Calculated properties

We ran CCSD(T)//ωB97X-D3(BJ) on gaseous Co(SiH3)(CO)3 (name: tricarbonyl(silyl)cobalt) (remark: not checked against measurements; spin-contaminated) and found that its electron affinity (vertical) is 0.72 eV, its adiabatic electron affinity (AEA) for forming the rearranged anion is 1.91 eV and its E(neutral) − E(anion) at the rearranged anion geometry is 2.49 eV.
We ran CCSD(T)//ωB97X-D3(BJ) on gaseous Co(allyl)(CO)2 (name: (allyl)dicarbonylcobalt) (remark: not checked against measurements) and found that its electron affinity (vertical) is 0.07 eV.
We ran r²SCAN-D4//ωB97X-D3(BJ) on gaseous V(NtBu)Cl3 (name: (tert-butylimido)trichlorovanadium) (remark: not checked against measurements) and found that its electron affinity (vertical) is 1.83 eV.
When gaseous V(NtBu)F3 (name: (tert-butylimido)trifluorovanadium) is calculated with PBE0-D3(BJ)//ωB97X-D3(BJ) (remark: not checked against measurements), the electron affinity (vertical) is 1.13 eV, the adiabatic electron affinity E_ea is 1.98 eV and the VDE (anion) is 2.76 eV.